The (001) surface of KRuO4 in I41/a was studied in r2SCAN, where its ionization potential equals 5.4 eV.
Within r2SCAN+rVV10, tetragonal Ge7MoTe16 in I-4, tetragonal is found to have a density of 5.50 g/cc, a formation energy with respect to competing phases of 93 meV per atom and an E_coh per atom of 3.09 eV/atom.
Within r2SCAN, orthorhombic CdK2O2 in Pbcn, orthorhombic is found to have a bulk elastic modulus of 47 GPa.
rhombohedral Bi2Sn3Te6 in R-3m, rhombohedral was studied in r2SCAN+rVV10, where its magnetization M equals 0.0 μB per atom.
tetragonal AgTb2Zn in P4/mmm, tetragonal was studied in r2SCAN+rVV10 (remark: 4f moments left out), where its magnetization M equals 0.0 μB per atom.
trigonal HoLi3P2 in P-3m1, trigonal was studied in the study of doping limits (r2SCAN, against HSE06's band edges), where its n-type pinning energy below the CBM equals -0.46 eV and its Fermi-level limit for hole doping, measured upward from the top of the valence band equals -0.82 eV.
Within r2SCAN, tetragonal GeMnNa in P4/nmm, tetragonal is found to have a calculated E_gap of 0.0 eV.
A (20-1)-oriented surface of monoclinic B3BiCd4O10 in Cm, monoclinic was studied in HSE06, as a correction to r2SCAN, where its E_vac − EC (HSE06) equals 2.74 eV and its ionization potential from the HSE06 hybrid functional equals 6.30 eV.
Ba3Ir(CN)3 in P63/m was studied in r2SCAN, where its V/N equals 22 Å³ per atom.
Within r2SCAN, a (010)-oriented surface of triclinic O32Sn7TaW8 in P1, triclinic is found to have an E_surf of 0.5 J m⁻².
tetragonal KLiTe in P4/nmm, tetragonal was studied in r2SCAN, where its density equals 3.20 g/cc, its formation energy with respect to competing phases equals -57 meV per atom and its E_coh per atom equals 2.83 eV/atom.
Within the study of adsorption in the RPA (on RPBE's orbitals and r2SCAN's structures), a (201)-oriented surface of tetragonal MgPd6Sn in P4/mmm, tetragonal (sites: 1) is found to have a C adsorption energy (RPA) of 2.22 eV.
orthorhombic LaScO3 in Pnma was studied in r2SCAN (on a learned potential's structures, which DFT didn't relax again where its forces were small, with any size correction from that potential's own relaxations), where its migration energy Em of Cu_i along the easiest route equals 0.407 eV.
monoclinic Ge2KLuO6 in C2/c, monoclinic was studied in r2SCAN (remark: no self-trapped carrier was found), where its electron self-trapping energy equals 0.00 eV.
A dilute Mg solute in MgTi35 in P-6m2 was studied in r2SCAN, where its impurity solution enthalpy equals 0.54 eV, its enthalpy of solution of the dopant at saturation equals 0.54 eV, its impurity relaxation volume Ω_rel equals 2.6 Å^3 and its solute-vacancy binding energy equals 0.18 eV.
tetragonal CuGaS4Sn in I-4, tetragonal was studied in HSE06, where its calculated lowest direct bandgap equals 2.12 eV and its calculated E_gap with SO coupling equals 2.12 eV.
A (100)-oriented surface of β-tantalum in P4_2/mnm, tetragonal was studied in PBEsol, where its E_vac − EF equals 4.0 eV. In experiments on Ta (bcc, Im-3m), the work function is 4.15 eV ((100) face, mean of published values).
Within r2SCAN+rVV10, a (112)-oriented surface of monoclinic MoTa6 in C2/m, monoclinic is found to have an E_vac − EF of 4.9 eV.
HfTi2Ge in Cmcm was studied in r2SCAN, where its largest local moment equals 0.62 Bohr magnetons, its magnetic polarization J equals 0.00 T, its absolute spin polarisation at the Fermi level equals 0.00 % and its ferromagnetic stabilization energy relative to the lowest competing magnetic order equals -16 meV per magnetic atom.
Within r2SCAN, cubic BaO6SrWZn in F-43m, cubic is found to have a bulk elastic modulus of 148 GPa.
Within r2SCAN, interstitial P in Ti8C3N2 in C2/m (remark: with one N atom pushed out of its site) is found to have a change in cell volume induced by one extra phosphorus atom of 13.5 Å^3.
Within r2SCAN+rVV10, monoclinic Cl12Li2Pb5 in C2/m, monoclinic is found to have a ΔHf of -1.6 eV/atom.
Within HSE06, orthorhombic Na5O4Y in Pmmn, orthorhombic is found to have a calculated E_gap of 3.9 eV.
A (10-17)-oriented surface of rhombohedral N2SmTh in R-3m, rhombohedral was studied in r2SCAN, where its E_surf equals 1.4 J m⁻².
Within r2SCAN, triclinic Ir6O36Sc17V in P1, triclinic is found to have a shear elastic modulus of 65 GPa and a tensile modulus of 175 GPa.
triclinic Lu2O5Zr in P-1, triclinic was studied in r2SCAN, where its ΔHf equals -3.8 eV/atom.
rhombohedral AgIrS2 in R-3m, rhombohedral was studied in HSE06, where its HSE06 hole complexity factor equals 7.7, its smallest eigenvalue of the HSE06 hole effective mass tensor equals 0.67 m_0, its largest principal hole effective mass (HSE06) equals 1.12 m_0, its minimum vertical separation between the two highest valence bands near the VBM (HSE06) equals 0.41 eV, its assured hole Fermi surface complexity factor (HSE06) equals 7.7 and its assured hole DOS mass mdh calculated with the HSE06 hybrid functional equals 3.59 m_0.
Within r2SCAN, orthorhombic Ag3Dy2RbTe5 in Cmcm, orthorhombic is found to have a density of 6.71 g/cc and a formation energy with respect to competing phases of -17 meV per atom.
The H interstitial (H_i) in cubic CoGa12Y4 in Im-3m, cubic was studied in r2SCAN, where its binding energy of a single interstitial H atom equals -0.30 eV, its change in cell volume induced by one extra hydrogen atom equals 2.8 Å^3 and its change in total magnetization of the cell upon insertion of one H atom equals 0.00 Bohr magnetons.
Interstitial Cu in La3InO6 in Cmc21 was studied in r2SCAN, against HSE06's band edges, where its donor ionization energy ΔED from the conduction band edge equals 0.89 eV, its defect acceptor level above the valence band edge equals 3.39 eV and its ionization energy of the deepest defect level, measured from the nearer band edge equals 1.73 eV.
Within r2SCAN, monoclinic NpO4Ta in C2/c, monoclinic is found to have a magnetization M of 0.0 μB per atom.
The (120) surface of BaNi2Al3 in Cmcm (no spin) was studied in r2SCAN, where its E_vac − EF equals 2.9 eV.